First-principles data

formula  case  functional  remark  ground-state Bader charge of Mo [e]  net Bader charge of the core-ionized molybdenum atom, core-hole charge included [e]
pristine Mo(110)  surface Mo atom (bonded to H and 10 Mo; level with the adsorbate-free surface's top heavy atom; one of 3 alike) beside the adsorbed product of the step aniline → NHPh* + H* (aniline dissociates at a bond to H), coverage 0.89 per nm²  r²SCAN on r²SCAN+rVV10 geometries  the product may have lower forms  0.14  -0.31